First-principles data

Within DFT (r2SCAN), Al2PSb (space group Pmn2_1, No. 31) is found to have a polycrystalline shear modulus in the Voigt-Reuss-Hill approximation of 39.34 GPa, a Hill Young's modulus EH of 99.27 GPa, a Hill-averaged Poisson ratio of 0.262, a Vickers hardness predicted by an empirical model of 5.941 GPa, a polycrystalline longitudinal elastic wave velocity vl of 5.911 km s⁻¹ and a polycrystalline shear wave velocity of 3.359 km s⁻¹. A bromine dopant on a selenium site (site 4 of 4) in InGa2TeSe2 (space group P1, No. 1) (1 out of 12) was studied in r2SCAN+D3(BJ), where its substitution energy E_sub equals 1.00 eV. Within DFT (PBEsol), an indium dopant on a gold site (5-fold site) in YAu2Al4Si (space group P4/nmm, No. 129) (1 out of 8) is found to have a density of states within about 0.4 eV of the Fermi energy of 0.254 states/eV per atom. Within DFT (PBEsol), RuCo2PtAl4 (space group R-3m) is found to have a cell parameter a of 4.133 angstrom, a unit-cell edge length c of 20.28 angstrom, a density ρ of 8.669 g/cm^3, an average nearest-neighbor distance of 2.502 angstrom and a minimum distance between any two atoms of 2.478 angstrom. NbTeI3 (space group P2/c) was studied in vdW-DF3-opt1, where its calculated energy band gap equals 0.42 eV. Within DFT (r2SCAN), the GaAsO4 (110) surface (space group C222_1, No. 20) (15.0 Å thick film) is found to have a calculated Eg^dir of 4.055 eV. the CdZn2O3 (100) surface (space group I-4m2, No. 119) (5.0 Å thick film) was studied in DFT (r2SCAN), where its conduction band minimum below the vacuum level equals 4.49 eV. Within DFT (r2SCAN), the Mg2NiSi (10-10) surface (space group P6_3/mmc, No. 194) (10.6 Å thick film) is found to have an E_surf of 1.49 J/m2.